Simulation summary

At the N12 level, monoclinic LaScPd5PtSi (Cm) (remark: doubtful: it includes the strain energy of another functional's geometry) shows a mixing enthalpy with respect to Cm La2Pd5PtSi and Cm Sc2Pd5PtSi of 17.57 meV per atom.